Simulation summary

crystal, symmetry, theory, result
V3Si2Ge4, C2, MACE-MPA-0 (machine-learned potential), Voigt–Reuss–Hill shear modulus 118.7 GPa; polycrystalline Young's modulus (Hill) 290.2 GPa; highest Γ-point phonon frequency of the simulation cell 335.8 cm⁻¹; mixing energy relative to VGe2 and VSi2 in the P6222 structure 22.94 meV per atom; Poisson's ratio (Voigt–Reuss–Hill average) 0.223; longitudinal wave speed cL in a polycrystal 7.089 km/s
CsYSeTe, R3m, PET-OMat-S (machine-learned potential), heat of formation -1.57 eV atom⁻¹
cesium hydrosulfide, I4/m, PET-OMat-S (machine-learned potential), mean atomic volume 27.5 Å3/atom
ordered ZnS0.5Te0.5, P3m1, Stillinger-Weber (force field), mean atomic volume 24.1 Å3/atom